First-principles data

BaP₂O₄H₄ [Ccce], point defect Cl_O, 1 of 16 replaced by LMBJ => net spin magnetization integrated over the cell 1 Bohr magnetons, largest atomic spin magnetic moment 0.358 Bohr magnetons
Ge4C [C2/m], (110) surface, 3.6 Å film by HSE06 hybrid DFT (remark: doubtful: it includes the strain energy of another functional's geometry) => E_surf 0.77 J/m^2
cadmium tin oxide (CdSn₇O₈) [Pmm2] by rVV10 => volume per atom 18.4 Å³/atom
RuCo2Rh3Al6 [Pmm2] by MACE-MPA-0 (machine-learned potential) => enthalpy of formation -0.87 eV/atom